Simulation summary

An In atom (bonded to 5 O; to 6 O without the defect; 2.52 Å from the defect) at an O vacancy holding one H (charge +1; as H on metal; the missing O was bonded to 1 In and 2 Ga; nearest metals Ga at 1.6 Å, In at 2.5 Å, Ga at 2.8 Å, Ga at 2.8 Å and In at 3.2 Å) in amorphous oxide with a metal composition of In:Ga:Zn = 2:3:1 was studied in r²SCAN (remark: such values missed their lab check, which had only other elements; a learned potential made the glass; includes a lasting rearrangement of the glass), where its C_Q(¹¹⁵In) equals 335 MHz and its electric field gradient asymmetry parameter equals 0.43.

Within r²SCAN, an O atom (bonded to 2 In and 1 Ga; 3.08 Å from the defect) at an O vacancy (charge 0; the missing O was bonded to 1 In and 2 Ga; nearest metals In at 1.5 Å, Ga at 1.9 Å, In at 3.2 Å, Ga at 3.2 Å and Ga at 3.4 Å) in amorphous In-Ga oxide (In:Ga = 2:1) (remark: such values missed their lab check; a learned potential made the glass; includes a lasting rearrangement of the glass) is found to have a ¹⁷O quadrupolar coupling constant C_Q of 4.62 MHz and an electric field gradient asymmetry parameter of 0.63.

Within r²SCAN+rVV10//rev-vdW-DF2, CH2CCH* → CH2CC* + H* on the Al-terminated Ni2Al3(10-11) surface (remark: not checked against measurements) is found to have an energy change of the surface reaction, each species adsorbed on its own of 0.51 eV.

Within PBEsol ΔSCF on r²SCAN+rVV10 geometries, a surface Mo atom (bonded to H and 10 Mo, and to Al of the adsorbate; level with the adsorbate-free surface's top heavy atom) beside intact adsorbed AlHMe2 on bare Mo(110) (coverage 0.89 per nm²) (remark: its lab check passed, but had no case like this; partly dissociated, with a bond stretched by over 18%; at best metastable, as a reacted form is lower) is found to have a BE(Mo 3d5/2) relative to the Fermi edge with single-line experimental calibration of 227.59 eV and a Mo 3d5/2 CLS relative to the substrate component of -0.31 eV.

A Zn atom (neighbours O at 1.94, 2.01, 2.08 and 2.10 Å; nearest metal Zn at 2.89 Å; 5.36 Å from the defect) at an O vacancy holding one H (charge 0; as H on metal; the missing O was bonded to 3 In; nearest metals In at 2.1 Å, In at 2.2 Å, In at 2.8 Å, In at 3.5 Å and Zn at 3.6 Å) in amorphous ternary oxide containing indium and zinc in a mole ratio of 1 to 5 was studied in r²SCAN (remark: not checked against measurements; a learned potential made the glass; it may ionize in a larger cell; the isotropic part lacks core polarization; this form is never the stable one in HSE06), where its ⁶⁷Zn isotropic hyperfine parameter A_iso equals 13.5 MHz, its principal ⁶⁷Zn hyperfine coupling constant of smallest magnitude equals 12.7 MHz, its ⁶⁷Zn hyperfine principal value (intermediate in magnitude) equals 13.4 MHz and its principal ⁶⁷Zn hyperfine coupling constant of largest magnitude equals 14.5 MHz.

An O atom (bonded to 2 In and 1 Zn; 2.64 Å from the defect) at interstitial H (charge -1; as a hydroxyl; nearest metals Ga at 2.3 Å, Zn at 2.6 Å, Ga at 2.6 Å, In at 2.8 Å and In at 2.8 Å) in amorphous oxide with a metal composition of In:Ga:Zn = 2:1:3 was studied in r²SCAN (remark: not checked against measurements; a learned potential made the glass; metals trap two of the electrons, and in HSE06 such forms are almost never as stable as charge +1; includes a lasting rearrangement of the glass; without the cell's charged background, about 0.2 eV higher per unit of positive charge; with the core hole its sign may differ), where its O 1s binding energy shift without final-state effects, relative to the O average in the defect-free film equals -0.38 eV and its ΔEB(O 1s, initial state) with respect to the same site in the defect-free cell equals 0.00 eV.

Within transition-state theory on rev-vdW-DF2//r²SCAN+rVV10, the reaction Me* + H* → CH4 (ligand's removal by adsorbed hydrogen; following CH4 → Me* + H*) on Pt(111) clean surface (slab model with a 1.07 nm² lateral cell) (remark: not checked against measurements; its electronic state is in doubt) is found to have a log₁₀ of the first-order rate constant for barrier crossing at 100 °C, in s⁻¹ of 2.4, a log₁₀ of the first-order rate constant for barrier crossing at 200 °C, in s⁻¹ of 4.7, a log₁₀ of the first-order rate constant for barrier crossing at 300 °C, in s⁻¹ of 6.2 and a log₁₀ of the first-order rate constant for barrier crossing at 400 °C, in s⁻¹ of 7.3.

gaseous BMe2(NiPr2) (name: (diisopropylamino)dimethylborane) was studied in ωB97M-V without VV10//ωB97X-D3(BJ), where its permanent dipole moment (PDM) equals 1.37 D.

Within PBEsol on HSE06 geometries, a Ga vacancy adjacent to an interstitial H atom (V_Ga–H_i) in 3C-GaP (charge -1, spin 1/2, about Cs symmetry, nucleus: Ga with 4 P at 2.35 to 2.38 Å, 2.35 Å from the atom with the most spin, mean of 2 alike) is found to have a net spin within the atom's Voronoi cell of 0.013 electrons.

Within HISS, a regular Si-O bond near the SiO2/Si(001) interface (0.7 Å into the amorphous SiO2 from interface 1, total charge 0, reaction: among the atoms of Si-O + HCl, a step that breaks Cl-H and forms Si-Cl and O-H) (remark: one path at one site in one model; not checked against measurements) is found to have a reaction energy (negative = exothermic) of 1.56 eV.

Within r²SCAN, vanadium (V, which isn't a vacancy) on Al's site in α-Al2O3 in R-3c (in its lowest form at each charge) (remark: not checked against measurements) is found to have a relaxation volume in charge state 0 of 4.4 Å^3.

An isolated [110] nanowire with a diameter of 0.61 nm, made of Ni in Fm-3m (7 atoms per unit cell) was studied in RPBE on rescaled PBEsol geometries, where its highest atom-resolved magnetic moment equals 0.79 μB, its minimum local magnetic moment (negative if antiparallel to the largest) equals 0.78 μB and its net total of the atom-resolved magnetic moments (7-atom cell) equals 5.49 μB.

Within r²SCAN, an O vacancy with 2 H atoms added near the interface between Al2O3 and GaN(0001) (1.1 Å deep in a-Al2O3 on Ga-face GaN (0001), interface 1) (remark: one site in one model; the passivant doesn't stay bonded at the defect; includes a wider rearrangement of the stack; the same calculation in HSE06 missed its lab check) is found to have a defect transition level (+4/+2) above EV of GaN of 0.24 eV.

An interstitial Ni atom (Ni_i) in Al7BN8 in Cm (chemically ordered alloy) was studied in r²SCAN with HSE06 band edges (remark: a lower state may be missing; a charge may not be stable), where its q_max (stable charge states) equals 4 e.

Within r²SCAN, a free-standing 3.96 nm thick (010) film of ZrSi2 in Cmcm (26 atomic layers, both faces Si-terminated and cut 2.14 Å above the next Zr layer) is found to have a g(EF), electronic density of states per atom at the Fermi level of 0.291 states/(eV atom).

the H3O⁺-assisted cleavage of the Si–N bond of Si(OH)2F-NHSiH3 (a Si3N4 model cluster) by H3PO4 in water (explicit solvation by 3 extra waters, 1 molar etchant in preassociated form, associative channel) was studied in ωB97M-V/C-PCM//B3LYP-D4 (remark: this method missed its lab check; ωB97M-V's Si-N barriers are far below those from measured etch rates), where its Gibbs free energy barrier at 25 °C (largest rise from the reactants or any preceding minimum) equals 29.4 kJ mol⁻¹ and its log₁₀(k_TST/s⁻¹) per bond (25 °C, [preassociated etchant] = 1 M) equals 7.6.

Within RPBE, Al/Fe(100) (single adatom) is found to have an energy change on exchange with a surface atom of -0.269 eV.

Within r²SCAN, an extra Pt atom in amorphous Pd80Si20 (relaxed from the largest voids, mean over sites) (remark: a learned potential made the glass) is found to have a Bader partial charge of platinum at rest, not at the saddle point of -0.73 e, a V_Bader(Pt) at the energy minimum of 18.4 Å^3, a magnetic moment of Pt at its equilibrium site of 0 μB and a shortest interatomic distance from Pt after relaxation of 2.35 Å.

Within r²SCAN on HSE06 geometries, a S dopant on an O site adjacent to a Sr dopant on a Hf site (S_O–Sr_Hf) in m-HfO2 (charge +1, spin 1/2, on the O site with 3 Hf at a mean 2.08 Å, about C1 symmetry, nucleus: Hf with 7 O at 2.09 to 2.25 Å and 1 S at 2.57 Å, 2.57 Å from the atom with the most spin) (remark: this charge is never the stable one; the isotropic part lacks core polarization) is found to have a ¹⁷⁷Hf Fermi contact hyperfine interaction of -6.98 MHz and a ¹⁷⁷Hf anisotropic hyperfine parameter b (A∥ = a + 2b) of 0.35 MHz.

A S dopant on an O site adjacent to a Zn dopant on a Ga site (S_O–Zn_Ga) in β-Ga2O3 in C2/m (charge +1, on the O site with 3 Ga at 1.84 to 1.94 Å and the Ga site with 6 O at 1.94 to 2.07 Å, atom: Zn with 5 O at 1.96 to 2.14 Å and 1 S at 2.65 Å, part of the defect) was studied in HSE06 ΔSCF on r²SCAN geometries (remark: such values missed their lab check, which had only other elements), where its Zn 2p binding energy minus that of zinc substituting for gallium in charge state -1 equals 1.13 eV.

Within RPBE on r²SCAN geometries, Y-for-Zr substitution in amorphous Zr41Si11N48 (site average) (remark: not checked against measurements; a learned potential made the glass; some hops don't start from their lowest state; some hops differ from the host atom's; sites were chosen for an easy hop of the host's atom) is found to have a binding energy with an adjacent zirconium vacancy, positive when binding is favorable of 0.13 eV and a vacancy-hop activation energy relative to Zr self-diffusion (migration barrier difference minus binding energy) of -0.65 eV.

a Ga vacancy near the interface of an Al2SiO5 layer on a GaN(0001) substrate (6.1 Å into GaN from interface 1, Ga-polarity (0001) face of GaN touching Al2SiO5, 4 bonds to N) was studied in HISS (remark: one site in one model; the same calculation in HSE06 missed its lab check), where its Hubbard U of the defect level, U_eff, with q = -1 as the middle charge state equals 0.62 eV and its Hubbard U of the defect level, U_eff, with q = -2 as the middle charge state equals 0.45 eV.

Within HSE06, a Zn atom (bonded to 4 O at 1.98 to 2.22 Å; 2.5 Å from the defect's centre; 1.2 Å into the amorphous Al2O3 from the interface) at N on O's site with added H (charge +5; spin moment 1 μB; 1.1 Å into the amorphous InGaZn4O7 from the interface) in a stack of amorphous Al2O3 on amorphous InGaZn4O7 (remark: one small model of the interface; includes a wider rearrangement of the stack; atoms move off their sites) is found to have a ground-state intrinsic atomic orbital (IAO) charge on the zinc atom of 1.54 e.

A Nb dopant on a Zr site adjacent to an O vacancy (Nb_Zr–V_O) in baddeleyite (ZrO2) (charge -1, spin 1, on the O site with 4 Zr at a mean 2.21 Å, about C1 symmetry, nucleus: Zr with 6 O at 2.08 to 2.20 Å, 3.31 Å from the atom with the most spin) was studied in r²SCAN on HSE06 geometries (remark: not checked against measurements), where its ⁹¹Zr nuclear quadrupole coupling constant (NQCC) equals -40.0 MHz.